## IrRh4 in I4/m
HSE06 results
calculated band gap: 0.00 eV

## monoclinic Ag8In3 in C2/m
PBEsol results
calculated band gap: 0.00 eV

## monoclinic Ga5AlP2Sb4 in C2
HSE06 results
calculated band gap: 1.30 eV

## La2Pt3ZnSn4 in P-4m2
r²SCAN results
calculated band gap: 0.00 eV

## triclinic C6H12N2S4 in P-1
rVV10 results
calculated band gap: 0.43 eV

## rhombohedral Li3WO3H3 in R3
DD-RSH-CAM results
calculated band gap: 6.06 eV

## cubic ordered PbHf0.5Zr0.5O3 in Fm-3m
QSGW results
calculated band gap: 4.17 eV

## hexagonal Ta2WZrSe8 in P-6m2
rev-vdW-DF2 results
calculated band gap: 0.00 eV

## rhombohedral Y5Sc3Sb6As2 in R-3m
BEEF-vdW results
calculated band gap: 0.00 eV

## CuAgP2N4 in I-4
PBE0 results
calculated band gap: 4.30 eV

## cubic Mg6SnSiNF in F-43m
r²SCAN+SOC results
calculated band gap: 0.00 eV

## trigonal ordered In0.5Al0.5As in P3m1
SCAN0 results
calculated band gap: 2.14 eV

## orthorhombic Sr2Co2CuO5 in Amm2
PBEsol results
calculated band gap: 0.00 eV

## MnAl2Ge in P63/mmc, on the lattice of MnAl2Si
r²SCAN-L results
calculated band gap: 0.00 eV

## rhombohedral TiTa2SiC4 in R3m
WC results
calculated band gap: 0.00 eV

## tetragonal MgAu8 in I4/mmm, at the lattice parameters of MgPt8
SCAN+rVV10 results
calculated band gap: 0.00 eV